Simulation summary

Q: What does r²SCAN give for the Ni3Bi2Te2 (001) surface (C2/m, #12) (11.5 Å film)?
A: The DOS within ~0.2 eV of EF is 0.613 states/eV per atom.

Q: What does r²SCAN+SOC give for the LaY4Al2 (10-11) surface (R-3m, #166) (13.5 Å film)?
A: The DOS within ~0.2 eV of EF is 1.277 states/eV per atom.

Q: What does r²SCAN give for a (100) film of Ta6Ru5Rh (about 12 Å thick ({110} on the underlying tetragonal axes), with Fe for the outermost Ru)?
A: The DOS within ~0.2 eV of EF is 0.831 states/eV per atom, the spin polarization P close to the Fermi level is -12.57 % and the maximum site-projected spin moment is 2.068 Bohr magnetons.

Task: estimate the rev-vdW-DF2 result for the D022 NbAl3 (100) surface (5.7 Å film).
Answer: DOS within ~0.2 eV of EF 0.698 states/eV per atom